r2SCAN predicts that KLaMnO4 (space group P4/nmm) has a net magnetic moment of 0.43 μB per atom.
PBE gives a freestanding sheet of NiIBr a net magnetic moment of 0.67 μB per atom.